Cd5HgS3TeSe2 (Pm, no. 6) by PET-OMAD-S+D3(BJ) (machine-learned potential) -> E_form -0.46 eV atom⁻¹
LuAlO3 (R3c) by vdW-DF-C09 -> E_form -3.56 eV atom⁻¹
Al12P9Sb2As (Cm) by DFT-r2SCAN -> E_form -0.61 eV atom⁻¹
L12 TaCo3 by DFT-PBE (remark: doubtful: it includes the strain energy of another functional's geometry) -> E_form -0.18 eV atom⁻¹
In6Te2Se3S (Cm, no. 8), nanosheet, 1 layer by PBE+D3(BJ) -> E_form -0.36 eV atom⁻¹
ZrSnSiGeO8 (Pmmm, no. 47) by DFT-PBEsol -> E_form -2.29 eV atom⁻¹
TiMo (P2_1/m, no. 11) by DFT-PBE -> E_form -0.09 eV atom⁻¹
MgScGaO4 (R3m, no. 160) by revTPSS (remark: doubtful: it includes the strain energy of another functional's geometry) -> E_form -2.73 eV atom⁻¹
AlGaB10N10As2 (P1, no. 1) by PBE+D3(BJ) (remark: doubtful: it relaxed to a cell whose proportions differ from the given one's by over 8%) -> E_form -0.85 eV atom⁻¹
AlIn3P2AsSb (Pm) by DFT-r2SCAN -> E_form -0.34 eV atom⁻¹
SnC (Pnnm, no. 58) by PET-MAD-S 1.6 (machine-learned potential) -> E_form 0.82 eV atom⁻¹
antipolar orthorhombic HfO2 by LAK (remark: doubtful: it includes the strain energy of another functional's geometry) -> E_form -3.93 eV atom⁻¹; vs experimental value: HfO2 (monoclinic, P21/c): formation enthalpy -1144.7 kJ/mol (298 K)
β-quartz GeO2 (P6222) by DFT-PBEsol -> E_form -1.59 eV atom⁻¹; vs experimental value: GeO2 (phase not stated): formation enthalpy -580 kJ/mol (298 K)
Ba2SrCo3O6 (C2, no. 5) by DFT-r2SCAN (remark: doubtful: it includes the strain energy of another functional's geometry) -> E_form -1.93 eV atom⁻¹
Mn3Cu3Sn2 (Amm2) by MACE-MPA-0 (machine-learned potential) -> E_form 0.08 eV atom⁻¹
PbF2 (Fm-3m) by DFT-PBE -> E_form -2.39 eV atom⁻¹; vs experimental value: formation enthalpy -675.99 kJ/mol (beta, 298.15 K)